We ran binary-encounter-Bethe (BEB) theory on G0W0 levels//ωB97X-D3(BJ) on gaseous SnCl2(OMe) (name: dichloro(methoxo)tin) (remark: not checked against measurements) and found that its total electron-impact ionization cross section Q_ion(70 eV) is 15.4 Å², its total electron-impact ionization cross section Q_ion(100 eV) is 14.8 Å², its total electron-impact ionization cross section Q_ion(200 eV) is 11.5 Å², its total electron-impact ionization cross section Q_ion(500 eV) is 6.62 Å² and its total electron-impact ionization cross section Q_ion(1000 eV) is 3.98 Å². When gaseous La(OH)(OEt)2 (name: diethoxo(hydroxo)lanthanum) is calculated with binary-encounter-Bethe (BEB) theory on G0W0 levels//ωB97X-D3(BJ) (remark: not checked against measurements), the total electron-impact ionization cross section Q_ion(70 eV) is 24.2 Å², the total electron-impact ionization cross section Q_ion(100 eV) is 23.8 Å², the total electron-impact ionization cross section Q_ion(200 eV) is 19.2 Å², the total electron-impact ionization cross section Q_ion(500 eV) is 11.4 Å² and the total electron-impact ionization cross section Q_ion(1000 eV) is 6.94 Å². When gaseous LaH(OEt)2 (name: diethoxohydridolanthanum) is calculated with binary-encounter-Bethe (BEB) theory on Hartree-Fock orbitals with an ωB97M-V threshold (remark: not checked against measurements), the total electron-impact ionization cross section Q_ion(70 eV) is 19.8 Å², the total electron-impact ionization cross section Q_ion(100 eV) is 19.4 Å², the total electron-impact ionization cross section Q_ion(200 eV) is 15.5 Å², the total electron-impact ionization cross section Q_ion(500 eV) is 9.19 Å² and the total electron-impact ionization cross section Q_ion(1000 eV) is 5.59 Å². We ran binary-encounter-Bethe (BEB) theory on G0W0 levels//ωB97X-D3(BJ) on gaseous SeF2 (name: selenium difluoride) (remark: not checked against measurements) and found that its total electron-impact ionization cross section Q_ion(70 eV) is 5.80 Å², its total electron-impact ionization cross section Q_ion(100 eV) is 5.94 Å², its total electron-impact ionization cross section Q_ion(200 eV) is 5.11 Å², its total electron-impact ionization cross section Q_ion(500 eV) is 3.22 Å² and its total electron-impact ionization cross section Q_ion(1000 eV) is 2.01 Å². When gaseous Al(OH) (name: hydroxoaluminium) is calculated with binary-encounter-Bethe (BEB) theory on G0W0 levels//ωB97X-D3(BJ) (remark: not checked against measurements), the total electron-impact ionization cross section Q_ion(70 eV) is 5.55 Å², the total electron-impact ionization cross section Q_ion(100 eV) is 5.23 Å², the total electron-impact ionization cross section Q_ion(200 eV) is 4.01 Å², the total electron-impact ionization cross section Q_ion(500 eV) is 2.31 Å² and the total electron-impact ionization cross section Q_ion(1000 eV) is 1.39 Å². When gaseous RhF(CO)3 (name: tricarbonylfluororhodium) is calculated with binary-encounter-Bethe (BEB) theory on G0W0 levels//ωB97X-D3(BJ) (remark: not checked against measurements), the total electron-impact ionization cross section Q_ion(70 eV) is 15.4 Å², the total electron-impact ionization cross section Q_ion(100 eV) is 15.8 Å², the total electron-impact ionization cross section Q_ion(200 eV) is 13.7 Å², the total electron-impact ionization cross section Q_ion(500 eV) is 8.61 Å² and the total electron-impact ionization cross section Q_ion(1000 eV) is 5.38 Å². We ran binary-encounter-Bethe (BEB) theory on Hartree-Fock orbitals with an ωB97M-V threshold on gaseous ScCl2(NMe2) (name: dichloro(dimethylamido)scandium) (remark: not checked against measurements) and found that its total electron-impact ionization cross section Q_ion(70 eV) is 17.0 Å², its total electron-impact ionization cross section Q_ion(100 eV) is 16.5 Å², its total electron-impact ionization cross section Q_ion(200 eV) is 13.0 Å², its total electron-impact ionization cross section Q_ion(500 eV) is 7.62 Å² and its total electron-impact ionization cross section Q_ion(1000 eV) is 4.61 Å². When gaseous In(OMe) (name: methoxoindium) is calculated with binary-encounter-Bethe (BEB) theory on G0W0 levels//ωB97X-D3(BJ) (remark: not checked against measurements), the total electron-impact ionization cross section Q_ion(70 eV) is 9.73 Å², the total electron-impact ionization cross section Q_ion(100 eV) is 9.63 Å², the total electron-impact ionization cross section Q_ion(200 eV) is 7.98 Å², the total electron-impact ionization cross section Q_ion(500 eV) is 4.91 Å² and the total electron-impact ionization cross section Q_ion(1000 eV) is 3.05 Å². When gaseous SnF(OH)2 (name: fluorodihydroxotin) is calculated with binary-encounter-Bethe (BEB) theory on G0W0 levels//ωB97X-D3(BJ) (remark: not checked against measurements), the total electron-impact ionization cross section Q_ion(70 eV) is 8.58 Å², the total electron-impact ionization cross section Q_ion(100 eV) is 8.70 Å², the total electron-impact ionization cross section Q_ion(200 eV) is 7.37 Å², the total electron-impact ionization cross section Q_ion(500 eV) is 4.57 Å² and the total electron-impact ionization cross section Q_ion(1000 eV) is 2.83 Å². When gaseous YCl2(NMe2) (name: dichloro(dimethylamido)yttrium) is calculated with binary-encounter-Bethe (BEB) theory on Hartree-Fock orbitals with an ωB97M-V threshold (remark: not checked against measurements), the total electron-impact ionization cross section Q_ion(70 eV) is 18.0 Å², the total electron-impact ionization cross section Q_ion(100 eV) is 17.4 Å², the total electron-impact ionization cross section Q_ion(200 eV) is 13.7 Å², the total electron-impact ionization cross section Q_ion(500 eV) is 7.96 Å² and the total electron-impact ionization cross section Q_ion(1000 eV) is 4.80 Å². We ran binary-encounter-Bethe (BEB) theory on G0W0 levels//ωB97X-D3(BJ) on gaseous Se(NEt2)(OH) (name: (diethylamido)(hydroxo)selenium) (remark: not checked against measurements) and found that its total electron-impact ionization cross section Q_ion(70 eV) is 20.5 Å², its total electron-impact ionization cross section Q_ion(100 eV) is 19.9 Å², its total electron-impact ionization cross section Q_ion(200 eV) is 15.7 Å², its total electron-impact ionization cross section Q_ion(500 eV) is 9.18 Å² and its total electron-impact ionization cross section Q_ion(1000 eV) is 5.55 Å². We ran binary-encounter-Bethe (BEB) theory on G0W0 levels//ωB97X-D3(BJ) on gaseous FeH2(CO)2 (name: dicarbonyldihydridoiron) (remark: not checked against measurements) and found that its total electron-impact ionization cross section Q_ion(70 eV) is 10.6 Å², its total electron-impact ionization cross section Q_ion(100 eV) is 10.8 Å², its total electron-impact ionization cross section Q_ion(200 eV) is 9.35 Å², its total electron-impact ionization cross section Q_ion(500 eV) is 6.00 Å² and its total electron-impact ionization cross section Q_ion(1000 eV) is 3.79 Å². When gaseous MoO2Cl(NMe2) (name: chloro(dimethylamido)dioxomolybdenum) is calculated with binary-encounter-Bethe (BEB) theory on G0W0 levels//ωB97X-D3(BJ) (remark: not checked against measurements), the total electron-impact ionization cross section Q_ion(70 eV) is 18.6 Å², the total electron-impact ionization cross section Q_ion(100 eV) is 18.5 Å², the total electron-impact ionization cross section Q_ion(200 eV) is 15.1 Å², the total electron-impact ionization cross section Q_ion(500 eV) is 9.10 Å² and the total electron-impact ionization cross section Q_ion(1000 eV) is 5.57 Å². When gaseous ReBr5 (name: rhenium pentabromide) is calculated with binary-encounter-Bethe (BEB) theory on G0W0 levels//ωB97X-D3(BJ) (remark: not checked against measurements), the total electron-impact ionization cross section Q_ion(70 eV) is 27.1 Å², the total electron-impact ionization cross section Q_ion(100 eV) is 25.3 Å², the total electron-impact ionization cross section Q_ion(200 eV) is 19.0 Å², the total electron-impact ionization cross section Q_ion(500 eV) is 10.7 Å² and the total electron-impact ionization cross section Q_ion(1000 eV) is 6.35 Å². When gaseous SnH2Me (name: dihydrido(methyl)tin) is calculated with binary-encounter-Bethe (BEB) theory on G0W0 levels//ωB97X-D3(BJ) (remark: not checked against measurements), the total electron-impact ionization cross section Q_ion(70 eV) is 8.62 Å², the total electron-impact ionization cross section Q_ion(100 eV) is 7.95 Å², the total electron-impact ionization cross section Q_ion(200 eV) is 5.84 Å², the total electron-impact ionization cross section Q_ion(500 eV) is 3.24 Å² and the total electron-impact ionization cross section Q_ion(1000 eV) is 1.91 Å². We ran binary-encounter-Bethe (BEB) theory on G0W0 levels//ωB97X-D3(BJ) on gaseous WHCl3 (name: trichlorohydridotungsten) (remark: not checked against measurements) and found that its total electron-impact ionization cross section Q_ion(70 eV) is 15.8 Å², its total electron-impact ionization cross section Q_ion(100 eV) is 15.1 Å², its total electron-impact ionization cross section Q_ion(200 eV) is 11.7 Å², its total electron-impact ionization cross section Q_ion(500 eV) is 6.72 Å² and its total electron-impact ionization cross section Q_ion(1000 eV) is 4.04 Å². We ran binary-encounter-Bethe (BEB) theory on G0W0 levels//ωB97X-D3(BJ) on gaseous InEt3 (name: triethylindium) (remark: not checked against measurements) and found that its total electron-impact ionization cross section Q_ion(70 eV) is 23.7 Å², its total electron-impact ionization cross section Q_ion(100 eV) is 22.9 Å², its total electron-impact ionization cross section Q_ion(200 eV) is 18.1 Å², its total electron-impact ionization cross section Q_ion(500 eV) is 10.7 Å² and its total electron-impact ionization cross section Q_ion(1000 eV) is 6.50 Å². When gaseous TiCl2(NH2) (name: amidodichlorotitanium) is calculated with binary-encounter-Bethe (BEB) theory on G0W0 levels//ωB97X-D3(BJ) (remark: not checked against measurements), the total electron-impact ionization cross section Q_ion(70 eV) is 13.3 Å², the total electron-impact ionization cross section Q_ion(100 eV) is 12.9 Å², the total electron-impact ionization cross section Q_ion(200 eV) is 10.2 Å², the total electron-impact ionization cross section Q_ion(500 eV) is 5.98 Å² and the total electron-impact ionization cross section Q_ion(1000 eV) is 3.62 Å². We ran binary-encounter-Bethe (BEB) theory on G0W0 levels//ωB97X-D3(BJ) on gaseous IrMeCl2 (name: dichloro(methyl)iridium) (remark: not checked against measurements) and found that its total electron-impact ionization cross section Q_ion(70 eV) is 16.6 Å², its total electron-impact ionization cross section Q_ion(100 eV) is 16.0 Å², its total electron-impact ionization cross section Q_ion(200 eV) is 12.5 Å², its total electron-impact ionization cross section Q_ion(500 eV) is 7.29 Å² and its total electron-impact ionization cross section Q_ion(1000 eV) is 4.40 Å². We ran binary-encounter-Bethe (BEB) theory on Hartree-Fock orbitals with an ωB97M-V threshold on gaseous S(OiPr)2 (name: diisopropoxosulfur) (remark: not checked against measurements) and found that its total electron-impact ionization cross section Q_ion(70 eV) is 21.4 Å², its total electron-impact ionization cross section Q_ion(100 eV) is 21.2 Å², its total electron-impact ionization cross section Q_ion(200 eV) is 17.1 Å², its total electron-impact ionization cross section Q_ion(500 eV) is 10.2 Å² and its total electron-impact ionization cross section Q_ion(1000 eV) is 6.19 Å². When gaseous Se(CF3)Cl (name: chloro(trifluoromethyl)selenium) is calculated with binary-encounter-Bethe (BEB) theory on G0W0 levels//ωB97X-D3(BJ) (remark: not checked against measurements), the total electron-impact ionization cross section Q_ion(70 eV) is 11.6 Å², the total electron-impact ionization cross section Q_ion(100 eV) is 11.7 Å², the total electron-impact ionization cross section Q_ion(200 eV) is 9.81 Å², the total electron-impact ionization cross section Q_ion(500 eV) is 6.06 Å² and the total electron-impact ionization cross section Q_ion(1000 eV) is 3.76 Å². We ran binary-encounter-Bethe (BEB) theory on G0W0 levels//ωB97X-D3(BJ) on gaseous Ba(OH)2 (name: dihydroxobarium) (remark: not checked against measurements; too low, as an outer core shell is left out) and found that its total electron-impact ionization cross section Q_ion(70 eV) is 9.23 Å², its total electron-impact ionization cross section Q_ion(100 eV) is 8.93 Å², its total electron-impact ionization cross section Q_ion(200 eV) is 7.12 Å², its total electron-impact ionization cross section Q_ion(500 eV) is 4.21 Å² and its total electron-impact ionization cross section Q_ion(1000 eV) is 2.56 Å². When gaseous SiCl2(AsH3) (name: (arsine)dichlorosilicon) is calculated with binary-encounter-Bethe (BEB) theory on G0W0 levels//ωB97X-D3(BJ) (remark: not checked against measurements), the total electron-impact ionization cross section Q_ion(70 eV) is 16.2 Å², the total electron-impact ionization cross section Q_ion(100 eV) is 15.1 Å², the total electron-impact ionization cross section Q_ion(200 eV) is 11.2 Å², the total electron-impact ionization cross section Q_ion(500 eV) is 6.20 Å² and the total electron-impact ionization cross section Q_ion(1000 eV) is 3.67 Å². We ran binary-encounter-Bethe (BEB) theory on G0W0 levels//ωB97X-D3(BJ) on gaseous Ta(NEt)I3 (name: (ethylimido)triiodotantalum) (remark: not checked against measurements) and found that its total electron-impact ionization cross section Q_ion(70 eV) is 28.9 Å², its total electron-impact ionization cross section Q_ion(100 eV) is 27.0 Å², its total electron-impact ionization cross section Q_ion(200 eV) is 20.2 Å², its total electron-impact ionization cross section Q_ion(500 eV) is 11.3 Å² and its total electron-impact ionization cross section Q_ion(1000 eV) is 6.76 Å².